Computed values

SrBe2TeO6 in R-3 by r²SCAN => ρ_calc 4.58 g/cm³, cohesive energy of the solid 5.19 eV/atom
Hf2ZrV3Al3 in R-3m by r²SCAN => ρ_calc 7.32 g/cm³, cohesive energy of the solid 5.11 eV/atom, density of states at the Fermi level 0.80 per eV per atom
SrMoO4 in I222 by r²SCAN => ρ_calc 4.57 g/cm³, cohesive energy of the solid 5.87 eV/atom [observed: SrMoO4 (scheelite, I41/a): density 4.662 g/cm³]
Rh2TaSbO8 in Cmm2 by r²SCAN => ρ_calc 7.87 g/cm³, ΔE vs. competing phases -1 meV atom⁻¹, cohesive energy of the solid 5.42 eV/atom